Calculations on TaNbO5 (Pmc2_1) with MACE-MPA-0 (machine-learned potential) yield an E_mix (ref. Ta2O5 and Nb2O5, both Pbam) of 0.258 meV per atom.

With GGA-PBEsol, we obtain for TaNb3O10 (Pm) an E_mix (ref. Ta2O5 and Nb2O5, both Pbam) of 0.616 meV per atom.